Compound; Space group; Functional; Remark; Energy of mixing from CdTe and CdSe in the P63mc structure [meV/atom]
Cd4Te3Se; P63mc; HSE03; doubtful: it includes the strain energy of another functional's geometry; 7.430